DFT results

the reaction CCOH* → CCO* + H* on Ru(0001) by rev-vdW-DF2 -> d(O–H) at the transition state for the bond being cleaved 1.36 angstrom, TS imaginary mode frequency with a frozen slab (absolute value) 1517 cm⁻¹, q_ads(TS), net Bader charge -0.68 e, ΔZPE‡ (forward) -0.21 eV
isolated Na⁰–Ag⁰ atom pair, lowest-lying state found, unrestricted orbitals by scalar-relativistic r2SCAN -> N↑ − N↓ at 0.5 Å separation 2, N↑ − N↓ at 0.6 Å separation 2, N↑ − N↓ at 0.7 Å separation 2, N↑ − N↓ at 0.8 Å separation 2, N↑ − N↓ at 0.9 Å separation 2, N↑ − N↓ at 1 Å separation 2
amorphous In-Ga mixed oxide with a molar In-to-Ga ratio of 3:1, O atom (bonded to 1 In and 2 Ga; 2.91 Å from the defect) at an O vacancy holding one H (charge -1; as H on metal; the missing O was bonded to 4 In; nearest metals Ga at 1.6 Å, In at 2.2 Å, In at 2.3 Å, In at 2.6 Å and In at 3.7 Å) by LAK on r2SCAN geometries (remark: such values missed their lab check; a learned potential made the glass; it may ionize in a larger cell; metals trap two of the electrons, and in HSE06 such forms are almost never as stable as charge +1) -> ¹⁷O quadrupole coupling C_Q (eQV_zz/h) 4.24 MHz
the gas-phase dissociative electron attachment e⁻ + Al(CF3)Cl → AlCl⁻ + CF3 by r2SCAN-D4//ωB97X-D3(BJ) (remark: not checked against measurements) -> E_th (thermochemical, 0 K) 1.08 eV
initially bare NiO(100), after replacing 5.8 O per nm² by 2 Cl each, 1.38 nm² cell by RPBE//r2SCAN+rVV10 (remark: a rebuilt layer, which a real surface needn't reach) -> modification-induced vacuum level shift, measured against the potential deep inside the slab 1.50 eV
low-density a-InGaZnO4 (ρ = 5.24 g/cm³), Zn atom (neighbours O at 1.85, 1.85 and 2.06 Å; nearest metal Zn at 3.15 Å; 3.97 Å from the defect) at interstitial H (charge +1; as a hydroxyl; nearest metals Zn at 2.7 Å, Zn at 2.7 Å, Zn at 2.7 Å, Zn at 3.5 Å and In at 3.8 Å) by HSE06 ΔSCF on r2SCAN geometries (remark: not checked against measurements; a learned potential made the glass; without the cell's charged background, about 0.2 eV higher per unit of positive charge) -> Zn 2p core-level binding energy shift relative to the Zn average in the defect-free film 0.40 eV
clean Si(111)-2×2 with adatoms, reaction BH3(g) → BH2* + H* (dissociative adsorption; BH2 goes to the Si rest atom and H to the Si adatom) at an adatom and the nearest rest atom (bare Si and bare Si), 1.54 nm² cell by RPBE//r2SCAN+rVV10 (remark: not checked against measurements) -> adsorption energy before reaction, E(adsorbed) − E(separated) -1.21 eV, reaction energy relative to the separated reactants -1.23 eV
tetragonal (P42/nmc) HfO2 with La on 3.12% of the cation sites, Gd on 3.12% of the cation sites and compensating vacancies on 1.56% of the O sites, stress-free, one quasi-random Hf30LaGdO63 cell by DFT-HSE06 (remark: not checked against measurements; the tetragonal cell is distorted, and is tetragonal only on average; 4f levels left out) -> calculated electronic band gap (counting any defect levels) 5.86 eV
layered hexagonal (held flat) GaN with B on 4.17% of the cation sites, clamped to the wurtzite phase's (0001) plane at +2% biaxial strain, one quasi-random Ga46B2N48 cell by HSE06 on r2SCAN+rVV10 geometries (remark: not checked against measurements) -> valence-band edge referenced to that of the wurtzite film, with anion-site alignment 0.16 eV, conduction-band edge referenced to that of the wurtzite film, with anion-site alignment 0.15 eV
CH3CCHCCH2 adsorbed on the Al/Ni termination of NiAl(110) by rev-vdW-DF2 -> q_ads (Bader) -1.63 e, ΔWF on adsorption, 0.94 nm² per adsorbate -0.55 eV, highest unscaled harmonic adsorbate frequency ω_max 3020 cm⁻¹
boron at the coincidence interface joining Ru(0001) to bcc Ta(110), one solute per 0.76 nm² of interface, lattice-matched at 6:5 surface cells with a 19.5° twist, mismatch strain of 0.2% and -1.8% taken up by Ta by DFT-PBEsol (remark: the same calculation in r2SCAN missed its lab check; an idealized interface, with no sites tried inside the Ta; the conductor would break within itself first) -> Δ(2γ_int) per solute atom in the Rice-Wang model, solute on the Ta fracture surface (negative = embrittling) 0.17 eV
amorphous In-Ga-Zn-O (In:Ga:Zn = 1:3:6), Zn atom (bonded to 4 O; 3.99 Å from the defect) at an O vacancy holding one H (charge +1; as H on metal; the missing O was bonded to 1 Ga and 3 Zn; nearest metals Zn at 1.7 Å, Zn at 1.9 Å, Zn at 2.2 Å, Ga at 2.9 Å and Zn at 2.9 Å) by DFT-r2SCAN (remark: not checked against measurements; a learned potential made the glass; without the cell's charged background, about 0.2 eV higher per unit of positive charge; with the core hole its sign may differ) -> initial-state ΔBE(Zn 1s) vs. the Zn mean in the defect-free film 0.04 eV, initial-state zinc 1s core-electron binding energy minus that of the same atom without the defect 0.11 eV